Computed values

At the scalar-relativistic MP2 level, an isolated pair of neutral B and Ta atoms (lowest electronic state found, classical scattering by the repulsive part of the potential, by centre-of-mass energy) (remark: not checked against measurements; less sure, as one determinant describes the pair poorly) shows a momentum transfer cross-section σ_mt at a collision energy of 100 eV of 2.48 Å², a momentum transfer cross-section σ_mt at a collision energy of 300 eV of 1.46 Å², a momentum transfer cross-section σ_mt at a collision energy of 1000 eV of 0.703 Å² and a momentum transfer cross-section σ_mt at a collision energy of 3000 eV of 0.321 Å².

At the scalar-relativistic r²SCAN level, a pair of neutral Ru and Pd atoms in vacuum (lowest-energy state found, classical scattering from the repulsive branch, as a function of c.m. collision energy) (remark: not checked against measurements) shows a momentum transfer cross-section σ_mt at a collision energy of 100 eV of 4.64 Å², a momentum transfer cross-section σ_mt at a collision energy of 300 eV of 3.06 Å², a momentum transfer cross-section σ_mt at a collision energy of 1000 eV of 1.81 Å² and a momentum transfer cross-section σ_mt at a collision energy of 3000 eV of 0.993 Å².

According to scalar-relativistic Hartree-Fock, a pair of neutral Si and Pd atoms in vacuum (lowest-energy state found, classical scattering from the repulsive branch, as a function of c.m. collision energy) (remark: not checked against measurements) has a momentum transfer cross-section σ_mt at a collision energy of 100 eV of 3.62 Å², a momentum transfer cross-section σ_mt at a collision energy of 300 eV of 2.28 Å², a momentum transfer cross-section σ_mt at a collision energy of 1000 eV of 1.15 Å² and a momentum transfer cross-section σ_mt at a collision energy of 3000 eV of 0.553 Å².

According to scalar-relativistic r²SCAN, a pair of neutral Be and Fe atoms in vacuum (lowest-energy state found, classical scattering from the repulsive branch, as a function of c.m. collision energy) (remark: not checked against measurements) has a momentum transfer cross-section σ_mt at a collision energy of 100 eV of 1.63 Å², a momentum transfer cross-section σ_mt at a collision energy of 300 eV of 0.878 Å², a momentum transfer cross-section σ_mt at a collision energy of 1000 eV of 0.366 Å² and a momentum transfer cross-section σ_mt at a collision energy of 3000 eV of 0.145 Å².